formula, symmetry, system, theory, remark, result
Ti3O3N2, Cmcm, "Cr on Ti's site, site 8f at 0 0.14 0.55", r2SCAN with HSE06 band edges, -, zero phonon line (electron capture at charge 0) 1.37 eV; relaxation energy (electron capture at charge 0) 0.67 eV; mean phonon energy (electron capture at charge 0) 67 meV; lower bound on the Huang Rhys factor (electron capture at charge 0) 10.1; classical barrier to nonradiative capture (electron capture at charge 0) 0.18 eV; emission peak if radiative (electron capture at charge 0) 0.70 eV
BaCrF₄(001) surface, I4/mcm, half a layer of Cr termination above 2 F, r2SCAN+U, -, tensile surface stress averaged over directions -1.4 N/m
Ni₀.₅Mg₀.₅WO₄, P2/c, substitutionally disordered alloy, r2SCAN+U, -, mean nearest neighbour distances (Ni–O) 2.07 Å; mean nearest neighbour distances (Mg–O) 2.09 Å
Cr₂AlB₂(110) surface, Cmmm, half a layer of Al termination above B, r²SCAN, -, work function 4.57 eV
CsK2Sb, Fm-3m, Sn on Sb's site, r2SCAN+rVV10 with HSE06 band edges, -, emission width at 300 K (hole capture at charge -1) 0.28 eV
zinc-blende boron nitride, -, "aluminum diffusing interstitially, triply positive", HSE, this method missed its lab check, migration barrier (in all three dimensions) 2.67 eV
CdGa₄As₄Se, R3m, "arsenic vacancy (VAs), under growth conditions most conducive to the defect, on the 3a site at (0, 0, 0.05)", r2SCAN with HSE06 band edges, further charges may be stable, formation energy with Fermi level at valence band top (charge +3) 1.36 eV; formation energy with Fermi level at valence band top (charge +2) 1.74 eV; formation energy with Fermi level at valence band top (charge +1) 1.49 eV; formation energy with Fermi level at valence band top (charge 0) 2.08 eV; formation energy with Fermi level at valence band top (charge -1) 2.83 eV; formation energy with Fermi level at valence band top (charge -2) 4.19 eV
SrCuScSe₃, P2₁/m, "praseodymium-for-strontium substitution (PrSr), growth conditions giving the lowest defect formation energy", r2SCAN with HSE06 band edges, -, formation energy with Fermi level in mid gap 0.38 eV
Ba₂TiS₄, P2₁/m, "titanium vacancy (VTi), growth conditions giving the lowest defect formation energy", r2SCAN+rVV10 with HSE06 band edges, -, formation energy with Fermi level in mid gap 1.53 eV
LaAuIn, P-62m, "single Au ↔ In site swap, charge: 0", r²SCAN, -, energy to exchange two nearby atoms 0.86 eV
PrNi₄Cd(100) surface, F-43m, "2 Ni termination above Pr and, on the other side, Cd termination above 2 Ni", r²SCAN, -, mean surface energy 1.69 J/m²; mean tensile surface stress averaged over directions 1.3 N/m
monazite-type lanthanum orthovanadate(011) surface, -, O termination above O and LaV, r²SCAN, -, surface energy 0.54 J/m²
K₃ZnH₅(100) surface, I4/mcm, "K termination above 2 H, from the bulk band edges", HSE, -, electron affinity -0.45 eV
Hf₃NbC₄(01-12) surface, R-3m, half a layer of Hf termination above 2 C, r²SCAN, -, surface energy 3.15 J/m²
scandium sesquiselenide, R-3m, -, r2SCAN+rVV10, -, exfoliation energy 17.7 meV/Å²; exfoliation energy 46 meV/atom; layer ionisation energy 6.68 eV; layer electron affinity 4.90 eV
SrSnTeO₆, P312, fluorine-for-oxygen substitution (FO), r2SCAN with HSE06 band edges, -, unpaired electrons (charge +1) 0.00; unpaired electrons (charge 0) 1; unpaired electrons (charge -1) 0.00
yttrium sulphate(01-12) surface, R-3c, "O termination above SO₂, from the bulk band edges", r²SCAN, -, ionization potential 8.43 eV
CaP₄O₁₁, Cmce, lithium-for-calcium substitution (LiCa), HSE, further charges may be stable, transition level above valence band (0/-1) 1.16 eV; transition level below conduction band (0/-1) 6.25 eV
aluminium tetraoxycarbide(010) surface, Cmc2₁, O (out of CO) termination above C (out of CO) and 2 Al, r²SCAN, -, surface energy 1.47 J/m²
pyrite-type platinum diarsenide, -, sulfur-for-arsenic substitution (SAs), r2SCAN with HSE06 band edges, further charges may be stable, transition level above valence band (+1/0) 0.61 eV; transition level below conduction band (+1/0) 0.00 eV
Ca₂CrN₃(010) surface, P-1, "Ca termination above N, from the bulk band edges", HSE, "The ionisation energy lies outside the usual range, so it may be wrong", ionization potential 2.19 eV
Sc₄Te₄Se(001) surface, C2/m, Te termination above Sc and Te, r2SCAN+rVV10, -, outer atoms move out from slab middle (Te) 0.04 Å
Y₄Rh₃Zn(011) surface, Pmmm, half a layer of YZn termination above YRh, r²SCAN, -, tensile surface stress averaged over directions 0.3 N/m
monoclinic zirconium oxide, -, carbon-for-oxygen substitution next to a scandium-for-zirconium substitution (CO–ScZr), HSE, -, transition level above valence band (+1/-3) 3.31 eV; transition level below conduction band (+1/-3) 1.89 eV